First-principles data

wurtzite ZnO (P63mc), Ag on Zn's site, charge -1 by DFT-HSE06 → nearest-neighbor Ag–O distance (4 O atoms) 2.28 angstrom, harmonic silver–oxygen stretch constant for the 4 closest oxygen atoms 3.4 eV/Å²